Simulation summary

RuCoPdSi6 (space group Imm2); LDA; density of states within about 0.2 eV of the Fermi energy: 0.235 states/eV per atom
PbHgSSe (space group P-6m2); PBE+D3(BJ); density of states within about 0.2 eV of the Fermi energy: 0.191 states/eV per atom
InGaNAs (space group P3m1), +2% uniaxial strain along [0001]; PBEsol; density of states within about 0.2 eV of the Fermi energy: 0.120 states/eV per atom; ΔE vs. the undeformed cell: 3.339 meV atom⁻¹; stress along the uniaxial loading direction (positive for tension): 3.065 GPa
LuGaSn (space group Imma), under 1.5 GPa pressure; PBEsol+D3(BJ); density of states within about 0.2 eV of the Fermi energy: 0.508 states/eV per atom
Ni3Pd (space group Cmmm); PBEsol; density of states within about 0.2 eV of the Fermi energy: 1.532 states/eV per atom; mean Fermi velocity ⟨v_F⟩: 2.702 10⁵ m/s; spin polarization near E_F: -67.55 %; largest on-site spin moment: 0.708 μ_B
Ta3As5 (space group Pmmm), under 4 GPa pressure; SCAN; density of states within about 0.2 eV of the Fermi energy: 0.521 states/eV per atom
AuCoAs (space group P-62m), under 5 GPa pressure; r2SCAN; density of states within about 0.2 eV of the Fermi energy: 0.562 states/eV per atom; spin polarization near E_F: -26.31 %; largest on-site spin moment: 1.639 μ_B
MoSi4C5 (space group P3m1), +2.4% strain along the [11-20] axis, no transverse cell relaxation; GFN1-xTB (tight binding); density of states within about 0.2 eV of the Fermi energy: 0.293 states/eV per atom; ΔE vs. the undeformed cell: 6.724 meV atom⁻¹; stress along the uniaxial loading direction (positive for tension): 7.667 GPa